First-principles data

AlCoY(101) slab (Pnma) | RPBE | adsorption energy of N by RPBE -1.18 eV
W₃Ti₂SbAs₉(001) slab (C2/m) | BEEF-vdW, on RPBE's structures | adsorption energy of H by BEEF-vdW -0.12 eV | adsorption energy of CO by BEEF-vdW -1.19 eV | adsorption energy of H less that of CO by BEEF-vdW 1.07 eV